At the LAK on r2SCAN geometries level, an O atom (bonded to 4 Zn; 3.06 Å from the defect) at an O vacancy (charge +2; the missing O was bonded to 1 In, 1 Ga and 1 Zn; nearest metals Zn at 2.3 Å, In at 2.6 Å, Ga at 2.7 Å, Zn at 3.2 Å and In at 3.4 Å) in amorphous-phase InGaZnO4 (remark: such values missed their lab check; a learned potential made the glass) shows a ¹⁷O quadrupolar coupling constant C_Q of -2.42 MHz.
At the LAK on r2SCAN geometries level, an O atom (bonded to 2 In and 1 Ga; to 3 In and 1 Ga without the defect; 2.87 Å from the defect) at an O vacancy (charge +2; the missing O was bonded to 1 In and 2 Ga; nearest metals Ga at 2.1 Å, In at 2.4 Å, Ga at 2.6 Å, In at 3.3 Å and In at 3.3 Å) in amorphous In-Ga oxide (In:Ga = 2:1) (remark: such values missed their lab check; a learned potential made the glass) shows a ¹⁷O quadrupolar coupling constant C_Q of -3.33 MHz.